{"formula": "bare Ru(0001)", "case": "reaction Hf(NMe2)4 → Hf(NMe2)3* + NMe2* (Hf(NMe2)4 = tetrakis(dimethylamido)hafnium) at a full inhibitor layer of chlorotrimethylsilane (bound by SiMe3Cl → SiC3H8Cl* + ½ H2; 1.9 per nm²), 1.57 nm² cell", "xc": "optB88-vdW//r2SCAN+rVV10", "remark": "not checked against measurements; other bonds change too; the inhibitors move aside, over an unknown barrier", "energy of the adsorbed products relative to the separated reactants [eV]": -1.69}
{"formula": "elementary step Mo(CH₃)Cl* + * → MoCl* + CH₃* on Mo(110)", "xc": "rev-vdW-DF2", "remark": "this method puts whole depositions too far uphill", "reaction energy relative to isolated adsorbed species, without coadsorbate interactions [eV]": 0.09}